DFT results

formula; symmetry; system; functional; remark; electron affinity [eV]
SrSbO2Cl; Cmcm; (100) surface, 11.3 Å film; vdW-DF2; -; 4.5
Bi3SbS6; -; (110) slab, thickness ≈ 8 Å, indices referred to the ordered cell, Se substituted for the outermost S; DFT-PBEsol; -; 4.5
AgV2O6 (100); #2; 6.9 Å thick layer; DFT-r2SCAN; doubtful; 6.6
Rb2NaRuF6; Fm-3m; (110) surface, 6.0 Å film; DFT-HSE06; -; 2.7
TiZr2HfO8 (100); #44; 10.1 Å thick layer; DFT-HSE06; doubtful: a label or description may not fit the structure that was computed; 4.6
Pb4SSe2Te; P4/mmm; (110) surface, 15.4 Å film; DFT-PBEsol; -; 4.0
Tl2CaI4 (100); #12; 6.5 Å thick layer; optB88-vdW; -; 3.2
KAlS2; C2/c; (001) surface, 7.6 Å film; DFT (LDA); -; 2.6
SrSiAs2; -; (110) slab, thickness ≈ 10 Å, indices referred to the ordered cell, Bi substituted for the outermost As; DFT-PBEsol; -; 3.5
anhydrous magnesium sulfate (MgSO4); #141; (110) facet, 11.6 Å thick layer; r2SCAN+rVV10; -; 2.3
tin niobate (SnNb2O6); #15; (001) facet, 8.3 Å thick layer; DFT-r2SCAN; -; 4.4
Cu2MgSiS2Se2 (110); #42; 8.3 Å thick layer; DFT-HSE06; -; 4.3
BaPdO3; C2/m; (100) surface, 4.9 Å film; HISS; -; 1.6
PtS2; Pbca; sheet, 1 layer; DFT (LDA); -; 4.0
LaLi3As2; -; (10-10) slab, approximately 11 Å thick; MS-PBEl; -; 3.3
Ga2InN2As (11-20); #156; 5.3 Å thick layer; DFT-r2SCAN; -; 4.5